Computed values

Task: estimate the harmonic transition-state theory on RPBE//rev-vdW-DF2 result for the reaction CCHC(C)CO* → CCHCC* + CO* on Ru(10-11).
Answer: 200 °C forward rate constant, log10(k/s⁻¹) 8.5, 300 °C forward rate constant, log10(k/s⁻¹) 9.4, 400 °C forward rate constant, log10(k/s⁻¹) 10.1 and log10 of the site-normalized backward rate constant in s⁻¹ at unit coverages, 300 °C 3.0

Q: What does harmonic transition-state theory on RPBE//rev-vdW-DF2 give for the reaction Rh(CH3C(O)CHC(CH2)O)(acac)2* → Rh(acac)2* + CH3C(O)CHC(CH2)O* on Rh(111) precovered with 15.9 Si per nm² (1.57 nm² cell, acac: acetylacetonate) (remark: the saddle has no imaginary mode on a rigid slab; the saddle is mainly another motion than the bond's breaking)?
A: The 200 °C forward rate constant, log10(k/s⁻¹) is 11.8, the 300 °C forward rate constant, log10(k/s⁻¹) is 11.9, the 400 °C forward rate constant, log10(k/s⁻¹) is 12.0 and the log10 of the site-normalized backward rate constant in s⁻¹ at unit coverages, 300 °C is -5.6.

Q: What does harmonic transition-state theory on rev-vdW-DF2 give for bond scission in adsorbed SiH₃Cl yielding SiH₃* + Cl* on the Si/Ti-terminated (131) plane of the C54 polymorph of TiSi₂ (Miller indices for a < b < c) (remark: this method missed its lab check on barriers; it probably has a faster way to split)?
A: The 200 °C forward rate constant, log10(k/s⁻¹) is 10.6, the 300 °C forward rate constant, log10(k/s⁻¹) is 11.0, the 400 °C forward rate constant, log10(k/s⁻¹) is 11.2, the log10 of the site-normalized backward rate constant in s⁻¹ at unit coverages, 300 °C is 1.1 and the log10 of the fraction of gas-phase collisions with the surface that lead to reaction at 300 °C is 0.0.

Task: estimate the harmonic transition-state theory on r2SCAN+rVV10//rev-vdW-DF2 result for the reaction SiHF3* → SiF3* + H* on Mo(111) (remark: the same calculation in rev-vdW-DF2 missed its lab check on barriers; it probably has a faster way to split; no saddle was found on the path).
Answer: 200 °C forward rate constant, log10(k/s⁻¹) 11.8, 300 °C forward rate constant, log10(k/s⁻¹) 12.1, 400 °C forward rate constant, log10(k/s⁻¹) 12.3, log10 of the site-normalized backward rate constant in s⁻¹ at unit coverages, 300 °C -6.5 and log10 of the fraction of gas-phase collisions with the surface that lead to reaction at 300 °C -0.1